Simulation summary

Within transition-state theory on r2SCAN+rVV10 (no better than guessing on published processes), the initial uptake of bis(cyclopentadienyl)dimethylhafnium after the inhibitor (dimethylamino)trimethylsilane (100 Pa; a layer with a one-molecule gap in each cell wherever it stays) on clean tungsten (110) versus OH-terminated amorphous SiO2 (4.1 OH/nm²) (precursor pressure at the surface 10 Pa) (remark: this method missed its lab check on sticking probabilities; first steps on ideal surfaces, not a film's selectivity; one patch of a glass that a learned potential made; the slab has a lower form; this approach missed its lab check on selectivity; uptake on SiO2 is rough; uptake on W(110) may be too high) is found to have a decadic logarithm of the uptake rate ratio r(W(110))/r(SiO2) at 150 °C of 9.7 and a decadic logarithm of the uptake rate ratio r(W(110))/r(SiO2) at 250 °C of 9.1.